Computed values

## bare a-Al2O3, ligand transfer O* + TiF4 → O-TiF3* + F*, which hands F to a top Al atom (originally bonded to 3 O), 1.11 nm² cell
r2SCAN+rVV10 results
remark: one patch of a glass that a learned potential made
fluorine-aluminum distance in the transition-state geometry, for the bond that forms: 1.68 angstrom
titanium-oxygen distance in the transition-state geometry, for the bond that forms: 1.89 angstrom
interatomic Ti-F distance in the activated complex (bond cleaved by the reaction): 2.83 angstrom
lower limit of the imaginary vibrational frequency at the transition state: 93 cm-1